Crystal & Space group & System & Method & Remark & E$_{surf}$ [J/m^2] \\
\hline
monoclinic LiBO$_{2}$(010) surface & - & slab thickness = 4.4 Å & PBEsol & doubtful: the cell's symmetry or starting geometry may have kept it from a lower structure & 1.14 \\
intermetallic MgAl(001) surface & #227 & slab thickness = 6.4 Å & PET-MAD-S 1.6 (machine-learned potential) & - & 0.87 \\
rock-salt BaS(001) surface & #225 & slab thickness = 12.9 Å & PBE+D3(BJ) & - & 0.46 \\
Na3SbS4 & I-43m & (001) surface, 7.1 Å film & r2SCAN & - & 0.25 \\
yttrium aluminum silicide Y$_{2}$AlSi$_{2}$ & #71 & (100) face, slab thickness = 4.1 Å & r2SCAN & doubtful: it includes the strain energy of another functional's geometry & 1.34 \\
Sn$_{3}$Se$_{2}$Te(100) surface & #71 & slab thickness = 4.4 Å & PET-OMAD-S (machine-learned potential) & - & 0.24 \\
1T-PdTe$_{2}$(10-10) surface & - & slab thickness = 10.5 Å & optB88-vdW & doubtful: it includes the strain energy of another functional's geometry & 0.50 \\
indium gallium oxide InGaO$_{3}$ & #148 & (0001) face, slab thickness = 18.6 Å & LDA & - & 1.40 \\